DFT results

hybrid DFT (HSE06) predicts that KSb₂Se₄ in P1̄, No. 2 has a calculated largest energy gap near the Fermi level of 1.496 eV and a calculated E_LUMO − E_HOMO of 1.496 eV. DFT-LDA predicts that a neutral Nbᵢ center in intermetallic NbNiSn in F4̄3m, No. 216 (24-atom cell) has an electronic density of states near the Fermi level (within about 0.4 eV) of 0.994 states/eV per atom. DFT-LDA predicts that a neutral V_Ag center in wurtz-stannite GaCd₂AgSe₄ (32-atom cell, from the pure elements) (remark: doubtful: it includes the strain energy of another functional's geometry) has a formation energy of 1.23 eV. DFT (PBEsol) predicts that a Ca_Rh center in intermetallic WRh₃ in P6₃/mmc, No. 194 (1 in 18) has an electronic density of states near the Fermi level (within about 0.4 eV) of 0.714 states/eV per atom. hybrid DFT (HSE06) gives the (11-20) surface of Sc2N in P63mc (9.6 Å film) a workfunction of 3.18 eV. DFT (PBEsol) gives the (112̄0) surface plane of Cd₃STe₂ in P3m1, No. 156 (4.4 Å film) an ionization energy of 5.56 eV. BLYP predicts that the (112̄0) surface plane of barium palladium germanide (BaPd₂Ge) in P6₃/mmc, No. 194 (4.4 Å film) (remark: doubtful: it includes the strain energy of another functional's geometry) has a γ_surf of 0.44 J/m². hybrid DFT (HSE06) gives intermetallic Au₂AgCuIn in R3m, No. 160 a calculated bandgap energy of 0.00 eV. MS-B86bl gives a Ca_Zn center in stannite-type SnZnCu₂S₄ (1 in 4) (remark: doubtful) a calculated largest energy gap near the Fermi level of 0.298 eV. optB88-vdW gives the (100) surface of TaGa2Al in I4/mmm (7.6 Å film) (remark: doubtful: it includes the strain energy of another functional's geometry) a γ_surf of 1.60 J/m². r²SCAN-L predicts that Ta substituting for W in W2OF8 in C2/m (1 in 6) (remark: doubtful: it includes the strain energy of another functional's geometry) has a substitutional energy of -3.65 eV. DFT (r2SCAN) predicts that a neutral Ga-on-In antisite (site 2 of 2) in InGaSb2 in R3m (32-atom cell) has an electronic density of states near the Fermi level (within about 0.4 eV) of 0.051 states/eV per atom. BLYP predicts that the (010) surface plane of intermetallic Ti₃AuAl₂ in Cmmm, No. 65 (5.9 Å film) (remark: doubtful: it includes the strain energy of another functional's geometry) has a γ_surf of 1.31 J/m². N12 gives S substituting for As in Cs2In2As2O in C2/m (1 in 8) (remark: doubtful: it includes the strain energy of another functional's geometry) a substitutional energy of -0.39 eV. hybrid DFT (HSE06) gives a C_N center (site 5 of 5) in ordered Sc₀.₆₂₅Al₀.₃₇₅N in Pmmm, No. 47 (12.5% C) a calculated E_LUMO − E_HOMO of 0.000 eV. rMS-RPBEl predicts that the (010) surface plane of titanium vanadium carbide (TiV₂C) in Cmcm, No. 63 (8.6 Å film) has an electronic density of states near the Fermi level (within about 0.2 eV) of 0.819 states/eV per atom. PBEsol+DMFT predicts that MnCuGa in P-62m has a maximum long-time d-shell magnetic moment in the paramagnetic phase of 3.334 μ_B and a largest instantaneous d-electron local moment of 3.522 μ_B. DFT (r2SCAN) gives zirconium gold gallium nitride (Zr₄AuGaN₂) in P6̄m2, No. 187 a ΔEf of -1.24 eV/atom. DFT-LDA gives In₃N₂P in P3m1, No. 156 an electronic density of states near the Fermi level (within about 0.4 eV) of 0.083 states/eV per atom. hybrid DFT (HSE06) gives an O_N center (next to 3 Hf, 2 N and 3 Ti) in hafnium zirconium titanium nitride (HfZrTiN₃) in P6̄m2, No. 187 (1 in 24) (remark: doubtful: it includes the strain energy of another functional's geometry) a substitutional energy of -1.69 eV. optB88-vdW predicts that a Bi_Se center in LaSrAsSe in R3m, No. 160 (1 in 7) (remark: doubtful: it includes the strain energy of another functional's geometry) has a substitutional energy of 3.25 eV. r²SCAN+D3(BJ) gives lanthanum yttrium scandium oxide (LaY₂ScO₆) in Cm, No. 8 a direction-averaged hole mass mh (harmonic mean) of 1.170 mₑ. hybrid DFT (HSE06) predicts that zirconium tantalum aluminum carbide (ZrTaAlC) in P6₃mc, No. 186 (remark: doubtful: it includes the strain energy of another functional's geometry) has a ΔEf of -0.75 eV/atom. DFT (r2SCAN) gives intermetallic La₅Pd₂Al in Fmmm, No. 69 an electronic density of states near the Fermi level (within about 0.4 eV) of 1.075 states/eV per atom.